DFT results

DFT-r2SCAN gives ScAlF<sub>6</sub> [Fm-3m, No. 225] (on the lattice of YAlF6) a mean distance to the nearest neighbour of 1.902 Å and a mean distance from the Sc site to its 6 nearest neighbours of 2.101 Å.

DD-RSH-CAM predicts that Rb2GeF2Cl4 [I4/mmm] has a calculated band gap of 7.18 eV.